1. a free-standing (101) film of 8 cation layers cut from polar orthorhombic (Pca21) Hf0.5Zr0.5O2, polar axis c, Hf and Zr in alternate planes, with 3 × (O replaced by NH) on each face per 37 Å² cell: one-shot HSE06 on r²SCAN+rVV10 orbitals and geometries (remark: not checked against measurements) energy of the uncleaved crystal above the bulk monoclinic phase (space group P21/c) 66.1 meV per cation
2. a free-standing (112) film of 8 cation layers cut from tetragonal (P42/nmc) HfO2, indexed on a 3.6 × 3.6 × 5.2 Å cell, with 1 HF taken up on each face per 36 Å² cell: HSE06 on r²SCAN+rVV10 geometries (remark: not checked against measurements) energy of the uncleaved crystal above the bulk monoclinic phase (space group P21/c) 154.7 meV per cation
3. a free-standing (111) film of 4 cation layers cut from cubic P-43m ZrO2, bare, held to its symmetry: one-shot HSE06 on r²SCAN+rVV10 orbitals and geometries (remark: not checked against measurements) energy of the uncleaved crystal above the bulk monoclinic phase (space group P21/c) 126.6 meV per cation